Calculated properties

At the ωB97M-V//r²SCAN+rVV10 level, Al(NMe2)3 adsorbed on α-cristobalite SiO2(101) with 4.9 single silanols per nm² (coverage 0.61 per nm², reacted: AlC6H19N3 (with H from the surface, on O)) (remark: the same calculation in r2SCAN+rVV10 missed its lab check; counts from the monomer, though the vapour can be largely dimers; other products may be lower) shows a reactive adsorption energy relative to the gas-phase molecule (negative = exothermic) of -3.16 eV.